formula, space group, case, lab value, method, result
AlAs₃Ga₂, "I4̄m2, tetragonal", "(001) biaxial strain, ε∥ = +3%, ε⊥ = 0", -, HSE06@PBE, computed bandgap 0.73 eV
2H-Se₂W, "P6₃/mmc, hexagonal", at 3 GPa, -, PBE+D3(BJ), lowest Γ-point phonon frequency excluding acoustic modes (imaginary reported as negative) 34.38 cm^-1
ordered Sn₁.₅Ge₀.₅SiN₄, "Pm, monoclinic", uniaxial strain ∥ [001]: -1%, -, GGA-PBE, electron effective mass m* 0.24 m_e
Ga₂O₃, "R3̄c, rhombohedral", in the Al₂O₃ lattice, "unstrained Ga2O3 (α, corundum, R-3c): band gap = 5.1 eV", HSE, computed bandgap 5.82 eV